[PBEsol ΔSCF on r2SCAN geometries] 2H-WSe2 (P6_3/mmc), Cl on the Se site, 2H polytype, at the measured lattice, charge +1, atom: Se with 3 W at 2.53 Å and 1 Cl at 3.24 Å, 3.2 Å from the defect (remark: such values missed their lab check, which had only other elements): Se 3d binding energy shift with respect to the pristine bulk = 0.44 eV